Calculated properties

PBEsol run on SnGe (C2/m), +1.5% biaxial strain in the (010) plane finished: lattice parameter a = 6.222 angstrom, b lattice parameter = 5.548 angstrom, c-axis length = 6.101 angstrom, ρ_calc = 6.874 g/cm³, average nearest-neighbour interatomic distance = 2.738 angstrom, shortest Sn–X distance (X in the first shell) = 2.841 angstrom
r²SCAN run on Ti2NBr (P-6m2, No. 187) finished: DOS within ~0.2 eV of EF = 0.462 states/eV per atom, average Fermi velocity = 3.076 10⁵ m/s
r²SCAN run on wurtzite CdO finished: shear modulus (VRH average) = 14.96 GPa, polycrystalline Young's modulus (Hill) = 42.75 GPa, C11 = 141.7 GPa, C12 = 111.1 GPa, C13 = 94.56 GPa
LDA run on GaAl2P3 (I-4m2, No. 119) finished: shear modulus (VRH average) = 51.42 GPa, polycrystalline Young's modulus (Hill) = 129.4 GPa, C11 = 168.0 GPa, C12 = 34.58 GPa, C13 = 65.45 GPa
rev-vdW-DF2 run on GeBiSb3Te7 (P3m1, No. 156), uniaxial [1-100] strain of -1.6% finished: lattice parameter a = 4.279 angstrom, c-axis length = 23.83 angstrom, ρ_calc = 6.701 g/cm³, average nearest-neighbour interatomic distance = 3.029 angstrom, shortest Sb–X distance (X in the first shell) = 3.011 angstrom, distance from Sb to its farthest first-shell neighbor = 3.195 angstrom
PBE run on CaV2O6 (C2/m, No. 12) finished: shortest Ca–X distance (X in the first shell) = 2.347 angstrom, distance from Ca to its farthest first-shell neighbor = 2.376 angstrom
PET-OMat-S (machine-learned potential) run on RuCoPtSi6 (P3m1, No. 156) (remark: without LO-TO splitting) finished: highest phonon wavenumber at q = 0 (without LO–TO splitting) = 362 cm⁻¹
SevenNet-l3i5+D3(BJ) (machine-learned potential) run on LiAsO2 (R-3m, No. 166) finished: cell volume per atom = 10.3 Å^3/atom
PBE run on MoNi2Cu (P-6m2, No. 187) finished: ΔHf = 0.09 eV/atom
LDA run on Mo2S3Se (P21/m), +1.2% biaxial strain in the (001) plane finished: strain energy Es = 4.415 meV per atom, mean biaxial stress (tension positive) = 3.280 GPa
LDA run on ordered Ba0.5Sr0.5HfO3 (P4/mmm, No. 123) finished: electron effective mass m* = 0.45 m₀
MACE-MPA-0 (machine-learned potential) run on RuNbO4 (P21/c, No. 14) finished: shear modulus (VRH average) = 61.32 GPa, polycrystalline Young's modulus (Hill) = 167.4 GPa, ΔE (vs. Cmmm phase) = -17.17 meV per atom
PBE run on TiO2-II (Pbcn), -2% uniaxial strain along [010] (remark: doubtful) finished: electron effective mass m* = 2.01 m₀ [observed: unstrained TiO2 (anatase, I41/amd): electron mass 1 m_e (approximate)]
PBEsol run on TiMoIr3Co3 (P-4m2, No. 115) finished: ΔHf = -0.36 eV/atom
PET-MAD-S 1.6+D3(BJ) (machine-learned potential) run on ordered Ge0.5Si0.5O2 (P21/c, No. 14), uniaxial [001] strain of +2.25% finished: cell volume per atom = 8.6 Å^3/atom
PBEsol run on ScTiCu2 (P4/mmm, No. 123), (001) plane strained biaxially by -3.6%, remaining dimensions unchanged finished: DOS within ~0.2 eV of EF = 1.070 states/eV per atom, average Fermi velocity = 2.469 10⁵ m/s, spin polarisation of the electronic states near the Fermi level = 14.42 %, maximum spin magnetic moment on a single atom = 0.342 Bohr magnetons, strain energy Es = 34.77 meV per atom, mean biaxial stress (tension positive) = -10.58 GPa